crystal & case & method & remark & core-level Cu 2p3/2 binding energy (from the Fermi level, calibrated to one measured line) [eV] & core-level Cu 2p3/2 binding-energy shift (relative to the substrate's own line) [eV] \\
\hline
bare Cu(111) surface & surface Cu atom (bonded to 9 Cu, and to Si of the adsorbate; level with the adsorbate-free surface's top heavy atom; Cu-Cu 2.49 to 2.54 Å, Cu-adsorbate Si 2.83 Å) beside intact adsorbed SiF2, 1.14 nm⁻² coverage & RPBE ΔSCF on r2SCAN+rVV10 geometries & its lab check passed, but had no case like this & 932.60 & -0.21 \\